First-principles data

Within transition-state theory on ωB97M-V//r2SCAN+rVV10, the reaction O-H* + HfCp2Cl2 → O-Hf(C5H5)2Cl* + HCl (HfCp2Cl2 = dichlorobis(cyclopentadienyl)hafnium) at a full inhibitor layer of butanethiol (bound by BuSH + OH* → C4H9S* + H2O; 3.3 per nm²), less one molecule per cell, on amorphous HfO2 with 6.7 OH per nm² (1.19 nm² cell, gas at 10 Pa) (remark: not checked against measurements; from a constrained structure, not a true saddle; one patch of a glass that a learned potential made; with estimated vibrations) is found to have a log10 of the net rate per site in s⁻¹, ignoring competing reactions (150 °C) of 4.1, a log10 of the net rate per site in s⁻¹, ignoring competing reactions (250 °C) of 3.9 and a log10 of the net rate per site in s⁻¹, ignoring competing reactions (350 °C) of 3.6.

Within harmonic transition-state theory on RPBE//rev-vdW-DF2, the reaction SiFI3* → SiI3* + F* on Si-terminated tetragonal MoSi2(112) (remark: an adsorbate has partly split; the path may rise further; a lower path, on which other bonds change too, may exist; the barrier may be far too high, as the path may not begin at the reactant's lowest pose; only an estimate, as no saddle converged) is found to have a log10 of the forward rate constant in s⁻¹ (200 °C) of -8.0, a log10 of the forward rate constant in s⁻¹ (300 °C) of -4.6 and a log10 of the forward rate constant in s⁻¹ (400 °C) of -2.3.

Ge–Si bond cleavage in Ge(SiH$_3$)(OH)$_2$-SiH$_3$ (SiGe cluster model) by HF$_2$⁻ and NH$_4$⁺ in aqueous solution (3 further explicit waters, etchant at 1 mol/L, its parts already together, associative path) was studied in ωB97M-V/SMD//B3LYP-D4 (remark: this method missed its lab check; ωB97M-V's barriers for Ge and SiGe are far above those from measured etch rates), where its gas-phase electronic part of the Gibbs energy barrier at 25 °C equals 78.3 kJ/mol, its continuum solvation part of the Gibbs energy barrier at 25 °C equals 1.3 kJ/mol, its zero-point part of the Gibbs energy barrier at 25 °C equals 2.2 kJ/mol, its thermal enthalpy part of the Gibbs energy barrier at 25 °C equals -1.9 kJ/mol and its entropic (-TΔS) part of the Gibbs energy barrier at 25 °C equals 55.2 kJ/mol.

copper at the Σ7 (321)[$\bar{1}$11] symmetric tilt grain boundary in fcc aluminum (one solute atom per 1.19 nm²) was studied in RPBE (remark: only its sign in r2SCAN was checked against measurements), where its Rice-Wang change in the work of separation per solute atom (negative if embrittling) (solute left where the cleavage finds it) equals 0.24 eV.

Within r2SCAN ΔSCF on r2SCAN+rVV10 geometries, a Cl atom (in Cl4Mo; bonded to Mo; one of 4 alike) of the adsorbed product of the step O-H* + MoCl5 → O-MoCl4* + HCl on hydroxylated α-Al2O3(0001), with 15.3 bridging OH per nm² (coverage 0.73 per nm²) (remark: its lab check passed, but had no case like this; the product may have lower forms) is found to have a core-level Cl 2p3/2 binding energy (from the vacuum level of the adsorbate-free surface, calibrated to one measured line) of 202.74 eV.

Within DFT (r2SCAN), an O atom (bonded to 3 Ga at 1.85 to 1.94 Å) in In-Ga-Zn oxide (amorphous, 1:4:1 metal atomic ratio) (defect-free, quenched sample 2) (remark: such values missed their lab check; a learned potential made the glass) is found to have a quadrupole coupling C_Q of ¹⁷O of 5.56 MHz and a field-gradient asymmetry η of 0.22.

The reaction O-H* + Ru(PhEt)(Et-chd) → O-Ru(PhEt)(Et-chd·H)* (Ru(PhEt)(Et-chd) = (1-ethyl-1,4-cyclohexadiene)(ethylbenzene)ruthenium) on non-crystalline SiO$_2$ with 4.1 surface OH groups per square nanometer (1.45 nm² cell, gas at 10 Pa) was studied in transition-state theory on rev-vdW-DF2//r2SCAN+rVV10 (remark: this method missed its lab check on sticking probabilities; a higher saddle may lie on the way; a lower path may exist; an approximate top, which may be no true saddle; one patch of a glass that a learned potential made; the slab has a lower form), where its log10 of the reverse rate constant in s⁻¹ (250 °C) equals 7.8.

an antiparallel HfS$_2$ homobilayer switching from AbC AcB to AbC BaC stacking by interlayer sliding (under a vertical pressure of 1 GPa, sites lettered from the bottom, anions in capitals) was studied in r2SCAN+rVV10 (remark: this method missed its lab check), where its width of a shear domain wall (Frenkel-Kontorova model) equals 4.09 nm.

an isolated slab with 6 metal-atom layers built from bulk P42/nmc ZrO$_2$ in the (110) orientation (indexed on a 3.6 × 3.6 × 5.2 Å cell, at -3% biaxial strain, bare) was studied in one-shot HSE06 on r2SCAN+rVV10 orbitals and geometries (remark: not checked against measurements), where its energy of the equally strained crystal that it was cut from relative to the bulk monoclinic (P21/c) phase without strain equals 175.7 meV per cation.

Within transition-state theory on optB88-vdW//r2SCAN+rVV10, the reaction Ru(C6H6)(chd) → Ru(C6H6)* + chd (Ru(C6H6)(chd) = (benzene)(1,3-cyclohexadiene)ruthenium) on Cu$_2$O(100) model of the Cu native oxide, with 5.6 bridging OH sites per nm² (1.43 nm² cell, gas at 10 Pa) (remark: r2SCAN+rVV10 missed its lab check on sticking probabilities; a lower path may exist; from a constrained structure, not a true saddle; with estimated vibrations) is found to have a log10 of the net rate per site in s⁻¹, ignoring competing reactions (150 °C) of -21.9, a log10 of the net rate per site in s⁻¹, ignoring competing reactions (250 °C) of -18.1, a log10 of the net rate per site in s⁻¹, ignoring competing reactions (350 °C) of -15.5 and a log10 of the net rate per site in s⁻¹, ignoring competing reactions (450 °C) of -13.6.

a free-standing (011) slab of polar orthorhombic (Pca21) Hf$_{0.5}$Zr$_{0.5}$O$_2$ with 8 cation layers (polar axis c, Hf and Zr in alternate planes, with 1 HF taken up on each face per 37 Å² cell) was studied in r2SCAN+rVV10 (remark: not checked against measurements; it may have no barrier to the lower form; only metastable), where its polar displacement in the film's middle as a share of the bulk's (along the bulk's direction) equals 63 %, its polar displacement of the cations relative to the anions in the film's middle (in-plane magnitude) equals 0.193 Å and its polar displacement of the cations relative to the anions in the film's middle (toward the positive face) equals 0.067 Å.

Within LAK ΔSCF on r2SCAN geometries, an O atom (neighbours Zn at 1.92 Å (which has 4 O), Zn at 1.94 Å (4 O), Zn at 2.12 Å (4 O), In at 2.12 Å (5 O)) in melt-quenched amorphous InGaZnO$_4$ (quench rate 3 K/ps) (defect-free, quenched sample 4) (remark: not checked against measurements; a learned potential made the glass) is found to have a core-level O 1s binding-energy shift (relative to its element's mean in the defect-free film) of 0.17 eV.